Crystal; Space group; Theory; Remark; Result
cubic zinc sulfide (110)/tetragonal barium titanate (100); -; r²SCAN+rVV10 with HSE06 band edges; -; "valence offset (film less substrate) 1.33 eV; conduction offset (film less substrate) 1.45 eV"
film of tetragonal tin(110) on orthorhombic zirconium pentatelluride (010); -; r²SCAN+rVV10; -; "work of separation 0.270 J/m²; shortest distance across 2.93 Å; contact potential -0.0826 eV"
film of cubic lithium(111) on hexagonal Ta4AlC3(0001); -; r²SCAN+rVV10; -; "work of separation 2.34 J/m²; shortest distance across 2.67 Å; contact potential -1.54 eV"
tetragonal SrZnF4(101)/hexagonal molybdenum disulfide (0001); -; r²SCAN+rVV10 with HSE06 band edges; -; "valence offset (film less substrate) -3.26 eV; conduction offset (film less substrate) 2.95 eV"
film of hexagonal NdGa2(0001) on orthorhombic Sr2GeSe4(100); -; r²SCAN+rVV10; this method failed a lab check: work of separation; work of separation 2.05 J/m²
film of cubic cesium chloride (110) on tetragonal Ba3TiS5(001), coincidence cell 2; -; r²SCAN+rVV10; -; "work of separation 0.509 J/m²; shortest distance across 3.03 Å; interface dipole -0.851 eV"
cubic potassium magnesium fluoride (110)/tetragonal tin dioxide (100); -; r²SCAN+rVV10 with HSE06 band edges; -; "valence offset (film less substrate) -2.29 eV; conduction offset (film less substrate) 4.66 eV"
film of cubic yttrium monoselenide (100) on cubic aluminum arsenide (110), coincidence cell 2; -; r²SCAN+rVV10; this method failed a lab check: work of separation; work of separation 0.912 J/m²
orthorhombic AlInN2(010) [wurtzite (10-10)]/orthorhombic strontium hydride (001); -; r²SCAN+rVV10 with HSE06 band edges; -; "valence offset (film less substrate) 0.488 eV; conduction offset (film less substrate) -1.21 eV"
Pm-3m CoAl(110) on P63/mmc PtSb(10-10); -; r²SCAN+rVV10; -; "work of separation 2.43 J/m²; shortest distance across 2.41 Å; contact potential 0.389 eV"
orthorhombic strontium stannate (010)/tetragonal AlInP2(001) [zincblende (100)], coincidence cell 3; -; r²SCAN+rVV10 with HSE06 band edges; -; "valence offset (film less substrate) -1.92 eV; conduction offset (film less substrate) -0.533 eV"
film of trigonal magnesium chloride (0001) on orthorhombic ruthenium diarsenide (001); -; r²SCAN+rVV10; -; "work of separation 0.234 J/m²; shortest distance across 3.01 Å; interface dipole -0.725 eV"
film of orthorhombic SrN6(011) on cubic LiAlSi(110); -; r²SCAN+rVV10; -; "work of separation 0.696 J/m²; shortest distance across 2.02 Å; interface dipole -0.441 eV"
amorphous Sr0.8Lu0.2O1.1 on a gallium nitride substrate; -; r2SCAN meta-GGA; a learned potential made the glass; "insulator density 5.09 g/cm³; insulator's optical permittivity 3.30"
cubic Ca3I3Sb; I4132; r²SCAN+rVV10; -; formation energy -1.7 eV per atom
film of Fe3Ca on amorphous zirconia; -; r2SCAN meta-GGA; a learned potential made the glass; "work function of the parted electrode 2.89 eV; unrelaxed work of separation 2.77 J/m²"